[DD-PBE0 on HSE06 geometries] corundum (Al2O3), nearest-neighbor C_{O}–C_{O} pair, charge -1, spin 1/2, about C1 symmetry, nucleus: O with 4 Al at 1.83 to 2.10 Å, 3.56 Å from the atom with the most spin: isotropic hyperfine interaction with the oxygen-17 nucleus = -9.93 MHz, A_dip(¹⁷O) (A∥ = A_iso + 2A_dip) = -1.81 MHz, site spin magnetisation (Voronoi-cell integration) = 0.012 electrons
[r²SCAN on HSE06 geometries] baddeleyite (ZrO2), nearest-neighbor Nb_{Zr}–H_{i} pair, charge -1, spin 1/2, about C1 symmetry, nucleus: O with 3 Zr at 2.13 to 2.23 Å and 1 Nb at 2.24 Å, 2.24 Å from the atom with the most spin (remark: in a test radical the isotropic part was over 25% off the all-electron value): isotropic hyperfine interaction with the oxygen-17 nucleus = -2.16 MHz, A_dip(¹⁷O) (A∥ = A_iso + 2A_dip) = -3.01 MHz
[PBEsol on HSE06 geometries] baddeleyite-type HfO2, nearest-neighbor Al_{Hf}–W_{Hf} pair, charge -1, spin 1, about C1 symmetry, nucleus: O with 2 Hf at 2.04 to 2.11 Å and 1 W at 2.08 Å, 2.08 Å from the atom with the most spin: isotropic hyperfine interaction with the oxygen-17 nucleus = 2.72 MHz, A_dip(¹⁷O) (A∥ = A_iso + 2A_dip) = -2.86 MHz, ¹⁷O quadrupole coupling constant = -2.63 MHz, site spin magnetisation (Voronoi-cell integration) = 0.089 electrons
[r²SCAN on HSE06 geometries] HfZrO4 [Pc], Al on Zr's site next to La on Hf's site, polar orthorhombic phase, Hf and Zr in alternate (001) planes, charge -1, spin 1/2, about C1 symmetry, nucleus: O with 1 Al at 1.88 Å, 1 Hf at 2.11 Å, 1 O at 2.11 Å and 1 La at 2.49 Å, with the most spin (remark: this charge is never the stable one; in a test radical the isotropic part was over 25% off the all-electron value): isotropic hyperfine interaction with the oxygen-17 nucleus = -80.1 MHz, A_dip(¹⁷O) (A∥ = A_iso + 2A_dip) = -75.1 MHz